a free-standing (11-20) film of 6 cation layers cut from α (corundum, R-3c) Al2O3, indexed on a 4.8 × 4.8 × 13.0 Å cell, with 5 H2O taken up on each face per 36 Å² cell / PBEsol on r2SCAN+rVV10 geometries (remark: not checked against measurements; some molecules are loosely bound and turn easily; sensitive to the arrangement of H) / size of the vacuum-level shift from one face to the other 0.00 eV